First-principles data

We ran DFT (r2SCAN) on Be2CuGaTe4 (space group I-42m, No. 121) and found that its ΔHf is -0.39 eV/atom. When γ-O2Te (space group P2_12_12_1, No. 19) is calculated with hybrid DFT (HSE06), the ΔHf is -0.94 eV/atom. Experiment gives O2Te (P41212) a formation enthalpy of -77.69 kcal/mol (298 K). When MnZrO3 (space group R3c) is calculated with r2SCANh, the ΔHf is -3.04 eV/atom. When I12NiTb7 (space group R-3, No. 148) is calculated with DFT (r2SCAN), the ΔHf is -1.44 eV/atom. When Ru3Ta (space group Pm-3m, No. 221) is calculated with DFT (r2SCAN), the ΔHf is -0.20 eV/atom. We ran DFT (r2SCAN) on Mo5Nb3 (space group Im-3m, No. 229) and found that its ΔHf is -0.11 eV/atom. We ran r2SCANh on In2O5Ti (space group Pnma, No. 62) and found that its ΔHf is -2.42 eV/atom. When Sc2ZrTe4 (space group C2/m) is calculated with r2SCAN+rVV10, the ΔHf is -1.31 eV/atom. When Bi2SrTe4 (space group R-3m, No. 166) is calculated with DFT (r2SCAN), the ΔHf is -0.74 eV/atom. When In3RuY4 (space group P4/mmm, No. 123) is calculated with DFT (r2SCAN), the ΔHf is -0.58 eV/atom. We ran r2SCAN+U on perovskite LaO3V (space group Pnma, No. 62) and found that its ΔHf is -3.27 eV/atom. We ran DFT (r2SCAN) on As2CdO6 (space group P-31m, No. 162) and found that its ΔHf is -1.41 eV/atom. We ran DFT (r2SCAN) on Cd4CuSe5 (space group I-4m2, No. 119) and found that its ΔHf is -0.61 eV/atom. We ran DFT (r2SCAN) on CuOSeY (space group P4/nmm, No. 129) and found that its ΔHf is -2.18 eV/atom. When AlTc (space group P4/nmm, No. 129) is calculated with DFT (r2SCAN), the ΔHf is -0.46 eV/atom. We ran r2SCAN+rVV10 on CdMgTe2 (space group R3m, No. 160) and found that its ΔHf is -0.77 eV/atom. We ran DFT (r2SCAN) on Sr5Mg4In4 (space group I4/m) and found that its ΔHf is -0.36 eV/atom. When AlCa2N3Sr (space group P2_1/c, No. 14) is calculated with DFT (r2SCAN), the ΔHf is -1.14 eV/atom. We ran r2SCAN+rVV10 on As2Ga4GeSe (space group I-42m, No. 121) and found that its ΔHf is -0.39 eV/atom. We ran r2SCAN+rVV10 on Cs2Re2S5 (space group R-3c, No. 167) and found that its ΔHf is -0.95 eV/atom. We ran DFT (r2SCAN) on GeSc4Te3 (space group I4/mmm, No. 139) and found that its ΔHf is -1.23 eV/atom. When AgCuAl2Te4 (space group I-4) is calculated with r2SCAN+rVV10, the ΔHf is -0.39 eV/atom. When Al4AsSb3 (space group P-43m, No. 215) is calculated with r2SCAN+rVV10, the ΔHf is -0.30 eV/atom. When SrCrO4 (space group P21/c) is calculated with r2SCANh, the ΔHf is -2.44 eV/atom. In experiments on SrCrO4 (P21/c), the formation enthalpy is -1435 kJ/mol (monoclinic).